Task: estimate the LDA result for the (11-20) surface plane of BaHfO2 [R3m] (7.3 Å thick film).
Answer: surface energy per unit area 0.37 J m⁻²

Task: estimate the PET-OMat-S (machine-learned potential) result for Cd4Hg2S3Se3 [P3m1].
Answer: bulk modulus 47 GPa

Q: What does AM05 give for a neutral In self-interstitial in zinc-blende indium(III) arsenide (32-atom supercell, In-rich conditions) (remark: doubtful: it includes the strain energy of another functional's geometry)?
A: The ΔE_f is 2.55 eV.

Q: What does GGA-PBEsol give for substitutional P on the S site in hafnium oxysulfide [P213] (substituted fraction x = 1/8)?
A: The total magnetic moment per cell is 0.999 μB and the maximum atom-resolved spin moment is 0.266 μB.

Q: What does GGA-PBE give for the (010) surface plane of CrNiTe2 [Imm2] (11.4 Å thick film)?
A: The N(E) within ~0.2 eV of E_F is 0.699 states/eV per atom, the spin polarisation of the electronic states near the Fermi level is 24.21 % and the maximum atom-resolved spin moment is 3.524 μB.

Q: What does r²SCAN give for TaNb3S8 [P-3m1]?
A: The N(E) within ~0.4 eV of E_F is 0.498 states/eV per atom.

Q: What does LDA give for the (111) surface plane of L12 Zr3Al (5.0 Å thick film)?
A: The WF is 4.18 eV.

Q: What does GGA-PBE give for BaHg [Pm-3m]?
A: The N(E) within ~0.4 eV of E_F is 0.797 states/eV per atom.

Q: What does GGA-PBEsol give for a neutral O vacancy defect (site 3 of 3) in SnSi2O6 [C2] (supercell size: 36 atoms, reference: pure elements)?
A: The ΔE_f is 3.55 eV.

Task: estimate the LDA result for a neutral Te vacancy defect in a sheet of Pt2STe (supercell of 36 atoms).
Answer: height difference Δz between the highest and lowest atoms 4.019 Å

Q: What does GGA-PBEsol give for the (10-10) surface plane of 2H-aluminum nitride (10.8 Å thick film)?
A: The calculated bandgap energy is 2.59 eV.
As measured, bulk AlN (wurtzite, P63mc) has a band gap of 6.2 eV (300 K, direct).

Task: estimate the BLYP result for the (111) surface plane of NaTl-type LiCd [Fd-3m] (7.6 Å thick film).
Answer: WF 3.79 eV